Task: estimate the LAK result for In2Ga3P2As3 (Cm).
Answer: electron effective mass 0.09 m_0

Q: What does PBEsol give for K4I2BrCl (I4/mmm)?
A: The electron effective mass is 0.32 m_0.

Task: estimate the PBE+D3(BJ) result for an atomically thin sheet of SnPtS2Se2 (C2/m) (2L).
Answer: electron effective mass 0.52 m_0

Task: estimate the PBE+D3(BJ) result for a sheet of HfSSe (P3m1) (5 layers).
Answer: electron effective mass 0.40 m_0

Q: What does revPBE+U give for VNbO5 (P2/m)?
A: The electron effective mass is 1.27 m_0.

Task: estimate the LDA result for a sheet of monoclinic InSe (C2/m) (2 layers).
Answer: electron effective mass 0.32 m_0

Q: What does r²SCAN+rVV10 give for glaserite-type K3NaSe2O8?
A: The electron effective mass is 0.55 m_0.

Task: estimate the LDA result for AlInGa2Zn2O8 (Pm).
Answer: electron effective mass 0.24 m_0

Q: What does LDA give for FeC2N2Te2 (C2/m) (remark: doubtful)?
A: The electron effective mass is 0.49 m_0.

Q: What does PBEsol give for GaAl3B2N6 (Cm)?
A: The electron effective mass is 0.42 m_0.

Task: estimate the PBEsol result for beta-CdIn2Se4 (I-4).
Answer: electron effective mass 0.10 m_0
In the lab, CdIn2Se4 (α, P-42m) shows an electron mass of 0.15 m_e (300 K, thermoelectric power).

Task: estimate the LDA result for SnPtS4 (P2/m).
Answer: electron effective mass 0.45 m_0

Task: estimate the LDA (VWN) result for a sheet of WS2 (P63/mmc) (1 layer).
Answer: electron effective mass 0.31 m_0

Task: estimate the PBE result for ScAlO3 (R3c).
Answer: electron effective mass 3.28 m_0

Q: What does PBEsol give for InAl4GaN6 (Cm)?
A: The electron effective mass is 0.26 m_0.

Q: What does vdW-DF2 give for rhombohedral BN?
A: The electron effective mass is 0.55 m_0.